Computed values

SevenNet-l3i5 (machine-learned potential) predicts that K4PbP2 in R-3m has a K_0 of 13 GPa.

PET-OMat-S (machine-learned potential) gives MnCoC2O6 in R-3 a K_0 of 104 GPa.

PET-MAD-S 1.6 (machine-learned potential) predicts that PbGe2Te3 in P-3m1 has a K_0 of 44 GPa.

r2SCAN predicts that NaAgTe in P4/nmm has a K_0 of 32 GPa.

PET-OMAD-S (machine-learned potential) predicts that SrAlSnH in P3m1 has a K_0 of 42 GPa.

r2SCAN gives barium aluminum tantalate (Ba2AlTaO6) in P4/mmm a K_0 of 174 GPa.

SevenNet-l3i5 (machine-learned potential) gives intermetallic Ru11Ni in Pmm2 a K_0 of 296 GPa.

PET-OMat-S (machine-learned potential) gives intermetallic CoPtPdNi in Pm a K_0 of 166 GPa.

PET-OMAD-S (machine-learned potential) predicts that CdHg2Se3 (cadmium mercury selenide) in Cm has a K_0 of 50 GPa.

Stillinger-Weber (force field) gives Hg3Zn3STe5 in P3m1 a K_0 of 48 GPa.

LDA predicts that NaLi5As2 in P3m1 has a K_0 of 37 GPa.

SevenNet-l3i5 (machine-learned potential) predicts that intermetallic Mo6AlIn in Pm-3 has a K_0 of 253 GPa.